IrIn2 [Fm-3m], neutral Ir interstitial, 24-atom cell, Ir-rich; optB88-vdW (remark: doubtful: it includes the strain energy of another functional's geometry); defect formation energy: 0.20 eV
MgCdZn2O4 [I-42m], neutral Cd vacancy, 32-atom cell, from the pure elements; HSE (remark: doubtful: the cell, or its vacuum, may be too small for this result); defect formation energy: 4.98 eV
Au2KNaSe2 [Amm2], neutral Au on the K site, 24-atom cell, from the pure elements; r2SCAN+D3(BJ)-ATM; defect formation energy: 2.45 eV
AgSb3 [R-3m], neutral Ag vacancy defect, 52-atom cell, Sb-rich; GGA-PBEsol; defect formation energy: 0.76 eV
S3Sn2Te [P1], neutral S vacancy defect (site 2 of 6), 24-atom cell, from the pure elements; r2SCAN+rVV10 (remark: doubtful: it includes the strain energy of another functional's geometry); defect formation energy: 1.98 eV
Zr3TiN4 [P-1], neutral Ti vacancy, 32-atom cell, from the pure elements; PET-MAD-S 1.6 (machine-learned potential); defect formation energy: 2.58 eV
C2Cr3Ga [P63/mmc], neutral Ga on the Cr site (6-fold site), 48-atom cell, from the pure elements; BEEF-vdW (remark: doubtful: it includes the strain energy of another functional's geometry); defect formation energy: 2.91 eV
Cr3Nb2Si [P63/mmc], neutral Nb vacancy defect, 36-atom cell, from the pure elements; HSE (remark: doubtful: it includes the strain energy of another functional's geometry); defect formation energy: 5.52 eV
Al2NbV [P4/mmm], neutral vanadium vacancy defect, 32-atom cell, from the pure elements; AM05 (remark: doubtful: it includes the strain energy of another functional's geometry); defect formation energy: 1.40 eV
Li2NiCuO4 [P2/m], neutral Li interstitial, 32-atom cell, from the pure elements; GGA-PBEsol; defect formation energy: -1.66 eV
double perovskite Ba2O6WZn, neutral Zn on the Ba site, 30-atom cell, from the pure elements; r²SCAN; defect formation energy: 5.82 eV
Sr4Zn [I4/mmm], neutral Zn interstitial, 25-atom cell, Zn-rich; r²SCAN; defect formation energy: 0.09 eV
HfS2Se2Ta [P3m1], neutral Se vacancy defect (next to 3 Hf), 24-atom cell, from the pure elements; r2SCAN+D3(BJ); defect formation energy: 3.81 eV
CdSeTe5Zn5 [Cm], neutral Te vacancy defect (site 2 of 5), 36-atom cell, from the pure elements; PET-MAD-S 1.6 (machine-learned potential); defect formation energy: 3.05 eV
Pd3NiSn6 [P21/c], neutral Sn vacancy (next to 1 Ni, 4 Pd and 4 Sn), 40-atom cell, from the pure elements; r2SCAN+rVV10 (remark: doubtful: it includes the strain energy of another functional's geometry); defect formation energy: 1.43 eV
V2O5 [Fdd2], neutral H interstitial, 28-atom cell, O-rich; GGA-PBEsol; defect formation energy: -0.19 eV